Calculated properties

With transition-state theory on r2SCAN+rVV10, we obtain for the reaction H2(g) + Cl* → H* + HCl(g) (exchange with a surface group; the two bonds swap partners) at a surface Si atom that is rebonded to a step on Cl-terminated Si(001)-(2×1) with rebonded SB steps (surface cell area 4.73 nm²) (remark: not checked against measurements) a log10 of the rate of crossing the barrier in s⁻¹ (from the gas at 1 Torr, per free site, 400 °C) of -10.2, a log10 of the rate of crossing the barrier in s⁻¹ (from the gas at 1 Torr, per free site, 600 °C) of -6.9, a log10 of the rate of crossing the barrier in s⁻¹ (from the gas at 1 Torr, per free site, 800 °C) of -4.7 and a log10 of the rate of crossing the barrier in s⁻¹ (from the gas at 1 Torr, per free site, 1000 °C) of -3.3.